DFT results

CuAl2(P2O7)2 (P21/c) was studied in r2SCAN, where its C44 equals 57.9 GPa, its C55 equals 63.6 GPa, its C66 equals 63.6 GPa, its C15 equals -28.8 GPa, its C25 equals -6.5 GPa and its C35 equals -8.2 GPa.
Within r2SCAN+U+rVV10, Ti₂TlCl₆ (C2/m, No. 12) is found to have a principal component of the electric field gradient at the thallium site of -9.39 ×10²¹ V/m², an EFG asymmetry parameter η at the Tl site of 0.19, a principal component of the electric field gradient at the titanium site of 5.30 ×10²¹ V/m², an EFG asymmetry parameter η at the Ti site of 0.75, an abs(CQ) for Ti of 31.6 MHz and a highest pure quadrupole resonance frequency of titanium of 6.37 MHz.